First-principles data

amorphous InGaZnO4, O atom (neighbours Ga at 1.96 Å (which has 4 O), In at 2.12 Å (5 O), Zn at 2.16 Å (4 O), In at 2.23 Å (5 O); 2.07 Å from the defect) at an O vacancy holding one H (charge -1; as H on metal; the missing O was bonded to 1 In, 2 Ga and 1 Zn; nearest metals Ga at 1.8 Å, Ga at 2.1 Å, In at 2.3 Å, Zn at 2.4 Å and In at 3.7 Å) by r2SCAN meta-GGA (remark: such values missed their lab check; a learned potential made the glass; metals trap two of the electrons, and in HSE06 such forms are almost never as stable as charge +1) → ¹⁷O QCC (C_Q) -2.54 MHz, quadrupolar asymmetry parameter ηQ 0.64